DFT results

## amorphous InGaO_x (In/Ga = 2/1), In atom (bonded to 5 O; 3.60 Å from the defect) at interstitial H (charge -1; as a hydroxyl; nearest metals In at 2.6 Å, In at 2.8 Å, In at 2.8 Å, In at 2.8 Å and Ga at 2.8 Å)
HSE06 on r²SCAN geometries results
remark: such values missed their lab check, which had only other elements; a learned potential made the glass; metals trap two of the electrons, and in HSE06 such forms are almost never as stable as charge +1; includes a lasting rearrangement of the glass
quadrupole coupling C_Q of ¹¹⁵In: -114 MHz

## amorphous InZnO_x (In/Zn = 2/1), In atom (bonded to 6 O; 2.96 Å from the defect) at interstitial H (charge +1; as a hydroxyl; nearest metals Zn at 2.4 Å, In at 2.6 Å, In at 2.8 Å, In at 2.9 Å and In at 3.0 Å)
r²SCAN results
remark: such values missed their lab check, which had only other elements; a learned potential made the glass; the structure isn't a minimum in HSE06
quadrupole coupling C_Q of ¹¹⁵In: -216 MHz
field-gradient asymmetry η: 0.08

## amorphous In-Ga-Zn oxide (In:Ga:Zn = 3:2:1), In atom (bonded to 5 O; 3.67 Å from the defect) at interstitial H (charge +1; as a hydroxyl; nearest metals In at 2.5 Å, Zn at 2.5 Å, Zn at 2.8 Å, In at 2.9 Å and In at 3.0 Å)
r²SCAN results
remark: such values missed their lab check, which had only other elements; a learned potential made the glass
quadrupole coupling C_Q of ¹¹⁵In: -230 MHz
field-gradient asymmetry η: 0.79

## amorphous In-Ga oxide (In:Ga = 3:1), In atom (bonded to 5 O; 3.44 Å from the defect) at an O vacancy (charge +2; the missing O was bonded to 3 In; nearest metals In at 2.5 Å, In at 2.6 Å, In at 2.9 Å, Ga at 3.1 Å and In at 3.2 Å)
HSE06 on r²SCAN geometries results
remark: such values missed their lab check, which had only other elements; a learned potential made the glass; includes a lasting rearrangement of the glass
quadrupole coupling C_Q of ¹¹⁵In: -335 MHz

## amorphous 10:1:1 indium-gallium-zinc oxide, In atom (bonded to 6 O; 3.49 Å from the defect) at interstitial H (charge -1; as a hydroxyl; nearest metals Ga at 2.5 Å, In at 2.7 Å, In at 2.9 Å, In at 2.9 Å and In at 2.9 Å)
LAK on r²SCAN geometries results
remark: such values missed their lab check, which had only other elements; a learned potential made the glass; metals trap two of the electrons, and in HSE06 such forms are almost never as stable as charge +1
quadrupole coupling C_Q of ¹¹⁵In: 233 MHz